According to r2SCAN, an O atom (bonded to 1 In, 1 Ga and 1 Zn; 3.22 Å from the defect) at interstitial H (charge -1; as a hydroxyl; nearest metals Ga at 2.4 Å, In at 2.7 Å, Ga at 2.8 Å, Ga at 3.0 Å and Ga at 3.0 Å) in amorphous In-Ga-Zn-O (In:Ga:Zn = 3:2:1) (remark: such values missed their lab check; a learned potential made the glass; metals trap two of the electrons, and in HSE06 such forms are almost never as stable as charge +1) has a nuclear quadrupole coupling constant C_Q of ¹⁷O of 5.04 MHz and an electric-field-gradient (EFG) asymmetry η of 0.66.
According to RPBE//rev-vdW-DF2, splitting of chemisorbed CHCHN into adsorbed C2H2 and a nitrogen adatom on Al-terminated Ni2Al3(10-11) (remark: the surface itself rearranges; a much lower path may exist) has an activation barrier relative to the adsorbed reactant of 1.26 eV.
According to DD-PBE0, an interstitially incorporated O2 molecule in amorphous indium-zinc oxide (In:Zn molar ratio of 1:2) (at a site beside a void where it rests at charge 0 as a triplet O2 molecule, with O bonded to Zn at 2.25 Å, Zn at 2.41 Å, and O bonded to no metal, Fermi level at the conduction band minimum, against O2 gas) (remark: a learned potential made the glass; not checked against measurements, and a related check on crystals missed; without dispersion; one site in one model; includes a lasting rearrangement of the glass) has a formation energy in charge state -1 of 0.56 eV.
At the level of a mean-field microkinetic model on rev-vdW-DF2 (worse than guessing on published processes), thermal ALD of Co on Co(0001) from Co2(CO)8, then chd (doses: 10 Pa for 2 s then 100 Pa for 10 s, with 5 s purges, chd: 1,3-cyclohexadiene) (remark: this model missed its lab check; may miss an oxide, with no Hubbard U; the model has no sink for the precursor's carbon, so any that stays limits growth; saturation is unsure, as dense layers rebuild the surface; no growth of Co, with solid C favoured; that may be false, as this functional puts deposition too far uphill; a gap in growth may be false, as a full layer can jam in the model) shows a net Co loading per cycle at T = 300 °C of 0.00 atoms/nm² and a net Co loading per cycle at T = 400 °C of 0.00 atoms/nm².
According to rev-vdW-DF2//r2SCAN+rVV10, the reaction O-H* + O-Ti(OtBu)3* → (O)2Ti(OtBu)2* + tBuOH (later ligand exchange; following O-H* + Ti(OtBu)4 → O-Ti(OtBu)3* + tBuOH; the grafted Ti is bonded to one O and one OH of the surface) on hydroxylated anatase TiO2(001) (4.7 terminal OH nm⁻²) (1.28 nm² surface cell) (remark: r2SCAN+rVV10 missed its lab check on barriers; the path ends above the lowest product, and the step's own rise may be far lower) has a maximum uphill energy along the full pathway through desorption, from any state to any later one of 1.42 eV.
At the HSE06 level, interstitial C near the interface of SiO2 on the polar faces of 4H-SiC (model 3) (0.9 Å into the amorphous SiO2 from interface 1, the Si face, (0001), of 4H-SiC against SiO2, bonded to 1 C + 1 H at charge +2, bonded to 1 C + 1 H + 1 Si at charge -2) (remark: one site in one model; the defect moves or rebonds away from this site; this method missed its lab check) shows a (+1/0) charge transition level above the VBM of amorphous SiO2 of 3.54 eV and a conduction band minimum of amorphous SiO2 minus the (+1/0) charge transition level of 3.93 eV.
At the ωB97M-V/SMD//B3LYP-D4 level, the cleavage of the Ti-O bond in Ti(OH)3-OSi(OH)3 (a model cluster for Ti silicate) by aqueous H3PO4 (1 M etchant, 3 more waters treated explicitly, bond from the metal to the incoming group forms first) (remark: this method missed its lab check; includes the metal's uptake of water; the metal may hold too few waters; forms with a further bridge, which can be much lower, were left out) shows an electronic energy change on forming the reactant complex from the isolated reactants of -100.7 kJ/mol, an electronic energy of intermediate I1 (bond retained, non-aqua ligand newly attached to the metal) measured from the separated-reactant limit of -121.0 kJ/mol, an E_elec of the Ti–O bond-forming transition state TS2 relative to the sum of the isolated reactant energies of -87.9 kJ/mol, an electronic energy, with respect to the isolated reactants, of the second intermediate with the bond unbroken and a new group other than H2O bound to the metal centre of -125.1 kJ/mol and a TS3 electronic energy (H transfer, vs. free reactants) of -81.2 kJ/mol.
According to r2SCAN+rVV10, the ligand transfer F* + SiBr4 → Br* + SiFBr3, which hands Br to a top Al atom (originally bonded to 2 O and 2 F) on fluorinated α-Al2O3(0001), with 10.2 F per nm² (1.37 nm² cell) (remark: this method missed its lab check on barriers; the starting site has a lower form) has a reaction barrier with respect to the adsorbed reactant of 0.55 eV, a transition-state energy relative to the separated reactants of 0.14 eV, an energy barrier of the back reaction from the adsorbed products of 1.04 eV and an effective activation energy Ea,eff (largest uphill climb from any state to a later one, desorption included) of 0.55 eV.
According to HISS, Pt_Al in AlN (aluminum nitride) (μ_tot(q = -2) = 1 μB, μ_tot(q = -3) = 0 μB) (remark: such values missed their lab check) has a Franck–Condon relaxation energy in charge state -2 after a vertical transition from charge state -3 of 1.09 eV, a Huang–Rhys factor in charge state -2, starting from the geometry of charge state -3 of 65, an effective mode energy in charge state -2, one-dimensional -2/-3 configuration coordinate of 14 meV, a Franck–Condon relaxation energy in charge state -3 after a vertical transition from charge state -2 of 1.05 eV, a Huang–Rhys factor in charge state -3, starting from the geometry of charge state -2 of 49 and an effective mode energy in charge state -3, one-dimensional -2/-3 configuration coordinate of 18 meV.
According to LAK with a full core hole on r2SCAN geometries, an O atom (neighbours In at 2.05 Å (which has 5 O), In at 2.13 Å (4 O), In at 2.19 Å (5 O); 3.24 Å from the defect) at an O vacancy (charge 0; the missing O was bonded to 3 In and 1 Zn; nearest metals In at 2.0 Å, In at 2.1 Å, In at 2.5 Å, Zn at 2.8 Å and In at 3.0 Å) in amorphous InZnO_x (In/Zn = 2/1) (broadened by 1 eV, energy scale aligned to the experimental peak of ZnO) (remark: such values missed their lab check; a learned potential made the glass; it may ionize in a larger cell) has an O K-edge absorption onset at a cross section of 0.25 Mb of 530.61 eV, an O K-edge XAS centroid (528–548 eV) of 538.14 eV, an E_peak (O K-edge XAS, peak 1 of 2) of 532.6 eV and an O K-edge NEXAFS peak energy (2nd peak out of 2) of 535.0 eV.
According to rev-vdW-DF2, the band of the antisymmetric W-F stretch of F bonded to W (mixed with the W-O stretch of OH bonded to Ga and W; the lower in wavenumber of 2 such; one mode per cell) at the reacting site after the step O-WF5* + H2O → O-WF4(OH)* + HF (earlier: WF6 binds at O-H and loses F as HF) on OH-terminated amorphous InGaZnO4 (6.9 OH nm⁻²) (cell area 1.2 nm²) (remark: one small patch, and a learned potential made the glass; the product may have lower forms) has an average length of the bonds undergoing the stretching vibration of 1.937 Å.
According to ωB97X-D3(BJ), an intermediate of the gas-phase ligand exchange AlH(CH3)2 + Al(N(CH3)2)3 → Al(N(CH3)2)(CH3)2 + AlH(N(CH3)2)2 (singlet, with both the old and the new bonds) has a ΔS(298 K, 1 bar) relative to separated reactants of -183.4 J/(mol K), a d(Al–Al) of the additional bond between the reactants of 2.66 Å, a Mayer bond index of the additional Al–Al bond between the reactant fragments of 0.16 and a Hirshfeld fragment charge (first reactant) of -0.05 e.
According to ωB97M-V//ωB97X-D3(BJ), the oxidative addition [Ir(Me-amd)(CO)] + H2O → [IrH(Me-amd)(OH)(CO)] in the gas phase (Me-amd: N,N'-dimethylacetamidinate) has a transmission coefficient κ (Eckart tunneling, highest TS, 100 °C) of 1, a transmission coefficient κ (Eckart tunneling, highest TS, 200 °C) of 1, a transmission coefficient κ (Eckart tunneling, highest TS, 300 °C) of 1 and a transmission coefficient κ (Eckart tunneling, highest TS, 400 °C) of 1.
According to r2SCAN+rVV10, the etch step (*Si)Ge(OH)3 + H2O(g) + H2O(g) → *SiH + Ge(OH)4(g) + H2O(g) (H2O breaking the last Ge-Si back bond, with a second H2O as the proton's relay; once the site has reacted with 2 H2O) on (100) surface of Si0.5Ge0.5 in the 2×1 reconstruction with one H at each end of every dimer (scission of the 2.39 Å bond at the Ge with starting bonds Ge-O 1.78, 1.79, 1.80 Å and Ge-Si 2.39 Å, in-plane cell area 1.22 nm²) (remark: this method missed its lab check on barriers; a lower path may exist; one random arrangement of the alloy) has a reaction barrier measured from the adsorbed initial state of 1.94 eV, a transition-state energy relative to the separated reactants of 0.82 eV and a largest forward energy span between any two states of the reaction profile, including desorption of 1.94 eV.
At the rev-vdW-DF2 level, the band of the Ga-H stretch of GaH bonded to three N (2 modes per cell) at the reacting site before the step H* + H* → H2(g) (at two neighbouring top atoms (Ga-H and Ga-H); with H on three top atoms in four) on H-covered Al0.25Ga0.75N(0001) (cell area 1.0 nm²) shows an average length of the bonds undergoing the stretching vibration of 1.556 Å.
At the r2SCAN on r2SCAN+rVV10 geometries level, a surface Ga atom (bonded to 3 N, and to As of the adsorbate; 0.1 Å below the adsorbate-free surface's top heavy atom) beside intact adsorbed AsH3 on bare (10-10) face of GaN (adsorbed at a surface density of 1.01 × 10¹⁴ per cm²) shows a Q_Bader of Ga (ground state) of 1.49 e and a Ga Bader charge (core-hole state, incl. hole charge) of 1.75 e.